[r²SCAN+rVV10] Cs4HgBi2 in C2/m, monoclinic: mass per unit volume = 5.57 g/cm3, energy relative to the most stable decomposition products = 9 meV atom⁻¹, energy of cohesion = 1.80 eV per atom
[HSE06] La2SnS5 in Pbam: computed minimum direct band gap = 0.74 eV
[r2SCAN] ThNiP in P63/mmc: cell volume per atom = 18.4 A^3/atom
[PBE] NiTi2S4 in C2/m, monoclinic: modulus of rigidity = 54 GPa, modulus of elasticity = 135 GPa